* cubic FeZn₁₂ (space group Im3̄, no. 204): BLYP computed band gap 0.0 eV
* trigonal Li₇Ni₂ (space group P3̄1m, no. 162): GGA-PBEsol atomic volume 14 Å³/atom